Computed values

Task: estimate the r2SCAN+rVV10 result for a two-layer WSSe stack with atomic planes Se, W, S, S, W, Se from bottom to top, under interlayer sliding from AbA BcB into AbA CaC stacking (at +4% biaxial strain, sites lettered from the bottom, anions in capitals) (remark: not checked against measurements).
Answer: activation energy per unit area for layer sliding 1.774 meV Å⁻², maximum interlayer shear stress 462 MPa, C11 (2D, monolayer) 109.2 N/m and C12 (2D, monolayer) 23.8 N/m